DFT results

| Compound | Space group | System | Method | Remark | Result |
|---|---|---|---|---|---|
| Zr2Si | I4/mcm | Si on Zr's site paired with one Zr vacancy | PBEsol + transition-state theory with r2SCAN vibrations | the same calculation in r2SCAN missed its lab check on diffusion in compounds; its lowest form is Si vacancy plus 2 × Si on Zr's site; a lower path may exist | log10(D_defect,c / cm² s⁻¹) at 300 °C -16.5 |
| La monovacancy on the Si termination of ThSi2-type LaSi2(112) | - | unreconstructed surface, lowest-energy termination | PBEsol + transition-state theory with r2SCAN vibrations | the same calculation in r2SCAN missed its lab check on pure metals' adatoms; a lower path may exist; this ideal face wouldn't be stable in equilibrium | lg D_defect (D in cm²/s, 300 °C, ⊥ [-110]) -19.2; log10 of the mass-transfer surface diffusivity δs·Ds in cm^3/s across [-110] at 100 °C, stoichiometric composition -43.9; log10 of the mass-transfer surface diffusivity δs·Ds in cm^3/s across [-110] at 300 °C, stoichiometric composition -32.2; log10 of the mass-transfer surface diffusivity δs·Ds in cm^3/s across [-110] at 400 °C, stoichiometric composition -29.0 |